DFT results

Calculations on a TiBa₂O₄(001) slab (#139) with r2SCAN+rVV10 yield an E_vac − E_VBM of 3.42 eV.
Calculations on a stannite-type SnHgCu₂Te₄(001) slab with DFT-r2SCAN yield an E_vac − E_VBM of 4.80 eV.
Calculations on a Bi₂CaO₆(0001) slab (#162) with DFT-r2SCAN yield an E_vac − E_VBM of 6.31 eV.
Calculations on an Al₄SrO₇(100) slab (#15) with DFT-r2SCAN yield an E_vac − E_VBM of 5.48 eV.
Calculations on the (100) surface of Li2PO2N (Cmc21) with r2SCAN+rVV10 yield an E_vac − E_VBM of 5.29 eV.
With r2SCAN+U+rVV10, we obtain for the (001) surface of triclinic CuWO4 (P-1) an E_vac − E_VBM of 7.35 eV.
With DFT-r2SCAN, we obtain for a HfCa₂O₄(001) slab (#61) an E_vac − E_VBM of 4.83 eV.
With DFT-r2SCAN, we obtain for the (112) surface of TiGe4O10 (P-1) an E_vac − E_VBM of 8.01 eV.
With DFT-r2SCAN, we obtain for a Sr₂O₂F₂(201̄) slab (#12) an E_vac − E_VBM of 5.16 eV.
With r2SCAN+U+rVV10, we obtain for the (001) surface of CoTeO3 (Pnma) an E_vac − E_VBM of 5.83 eV.
Calculations on a CuLiO(110) slab (#139) with DFT-r2SCAN yield an E_vac − E_VBM of 3.86 eV.
With r2SCAN+rVV10, we obtain for the (100) surface of Sb4SiSe8 (F-43m) an E_vac − E_VBM of 5.08 eV.